Q: What does r²SCAN give for monoclinic ordered Sn₀.₅Ge₀.₅S₀.₂₅Te₀.₂₅Se₀.₅ (No. 6) (remark: doubtful: it includes the strain energy of another functional's geometry)?
A: The formation energy referenced to the Pm phases of Sn₂Ge₂SSe₃ and Sn₂Ge₂STe₃ is -0.896 meV per atom.